Formula  Case  Theory  Remark  Electronic adsorption energy ΔE_ads, exothermic negative [eV]
(2,4-dimethylpentadienyl)(ethylcyclopentadienyl)ruthenium adsorbed on α-cristobalite SiO2(101) with 2.4 OSiMe3 and 2.4 OH per nm²  molecularly adsorbed at 0.61 per nm²  HSE06-D3//r²SCAN+rVV10  not checked against measurements; distant slab atoms move, so it may depend on the cell's size; one of several forms of this termination  -0.63